Computed values

With RPA@r2SCAN, we obtain for AgLaTe2 (space group R-3m) a formation energy of -1.02 eV per atom.